Simulation summary

r2SCAN meta-GGA gives AgPO3 (P21/c) an average self-force constant of Ag of 50 N/m, an average self-force constant of P of 983 N/m and an average self-force constant of O of 364 N/m.
r2SCAN+U predicts that MnMgO<sub>2</sub> (No. 166) has an average self-force constant of Mg of 166 N/m, an average self-force constant of Mn of 142 N/m and an average self-force constant of O of 158 N/m.
r2SCAN meta-GGA gives HfYSbO<sub>6</sub> (No. 163) an average self-force constant of Y of 176 N/m, an average self-force constant of Hf of 377 N/m, an average self-force constant of Sb of 599 N/m and an average self-force constant of O of 215 N/m.
r2SCAN+rVV10 predicts that CrAg<sub>3</sub>Se<sub>4</sub> (No. 215) has an average self-force constant of Ag of 73 N/m, an average self-force constant of Cr of 180 N/m and an average self-force constant of Se of 119 N/m.
r2SCAN meta-GGA gives Ir<sub>2</sub>BaB<sub>2</sub> (No. 139) an average self-force constant of Ba of 67 N/m, an average self-force constant of Ir of 308 N/m and an average self-force constant of B of 180 N/m.
r2SCAN meta-GGA gives magnesium cyanamide (MgCN<sub>2</sub>) (No. 166) an average self-force constant of Mg of 134 N/m, an average self-force constant of C of 917 N/m and an average self-force constant of N of 527 N/m.
r2SCAN+rVV10 gives HgH<sub>2</sub>F<sub>14</sub>As<sub>2</sub> (No. 2) an average self-force constant of Hg of 133 N/m, an average self-force constant of As of 821 N/m, an average self-force constant of H of 229 N/m and an average self-force constant of F of 203 N/m.
r2SCAN meta-GGA predicts that RBBF (RbBe<sub>2</sub>(BO<sub>3</sub>)F<sub>2</sub>) (No. 167) has an average self-force constant of Rb of 38 N/m, an average self-force constant of Be of 289 N/m, an average self-force constant of B of 685 N/m, an average self-force constant of O of 420 N/m and an average self-force constant of F of 126 N/m.
r2SCAN meta-GGA gives LaNi4B (P6/mmm) an average self-force constant of La of 114 N/m, an average self-force constant of Ni of 129 N/m and an average self-force constant of B of 174 N/m.
r2SCAN meta-GGA predicts that C40 niobium disilicide has an average self-force constant of Nb of 288 N/m and an average self-force constant of Si of 155 N/m.
r2SCAN+U gives Fe<sub>3</sub>B<sub>2</sub>O<sub>6</sub> (No. 58) an average self-force constant of Fe of 151 N/m, an average self-force constant of B of 595 N/m and an average self-force constant of O of 307 N/m.
r2SCAN+rVV10 gives orthorhombic tin selenide (No. 62) an average self-force constant of Sn of 72 N/m and an average self-force constant of Se of 81 N/m.
r2SCAN+U gives tetragonal spinel cobalt manganite an average self-force constant of Co of 181 N/m, an average self-force constant of Mn of 323 N/m and an average self-force constant of O of 207 N/m.
r2SCAN meta-GGA predicts that GaCuKF<sub>6</sub> (No. 14) has an average self-force constant of K of 25 N/m, an average self-force constant of Cu of 223 N/m, an average self-force constant of Ga of 380 N/m and an average self-force constant of F of 129 N/m.
r2SCAN meta-GGA predicts that ZrLu<sub>2</sub>O<sub>5</sub> (No. 63) has an average self-force constant of Lu of 283 N/m, an average self-force constant of Zr of 362 N/m and an average self-force constant of O of 197 N/m.
r2SCAN meta-GGA gives RhLiS<sub>4</sub> (No. 14) an average self-force constant of Li of 51 N/m, an average self-force constant of Rh of 250 N/m and an average self-force constant of S of 175 N/m.